Simulation summary

[r2SCAN+U] ZnIn2CrO6 in P1: net magnetic moment = 0.20 μB per atom
[DFT-r2SCAN] FeCoSb4 in P2/m: net magnetic moment = 0.02 μB per atom
[r2SCAN+U+rVV10] CdCo2Br6 in C2/m: net magnetic moment = 0.00 μB per atom
[DFT-r2SCAN] BaRhV2O8 in P-3, No. 147: net magnetic moment = 0.00 μB per atom
[DFT-r2SCAN] FeAu5 in P-62m, No. 189: net magnetic moment = 0.56 μB per atom
[r2SCAN+U] NaMnAsO4 in Pnma, No. 62: net magnetic moment = 0.00 μB per atom
[r2SCAN+U+rVV10] NaAgMnCl6 in C2, No. 5: net magnetic moment = 0.00 μB per atom
[DFT-r2SCAN] V4FeRu5 in P4/mmm: net magnetic moment = 0.21 μB per atom
[r2SCAN+rVV10] In2GaNpBr6 in R3, No. 146: net magnetic moment = 0.40 μB per atom
[DFT-r2SCAN] Y2Mn2Ni15 in R-3m, No. 166: net magnetic moment = 0.78 μB per atom
[r2SCAN+U] Gd2Cu(SO4)2(TeO3)2 in P-1, No. 2: net magnetic moment = 0.71 μB per atom
[DFT-r2SCAN] Fe6CoRu in R-3m, No. 166: net magnetic moment = 2.38 μB per atom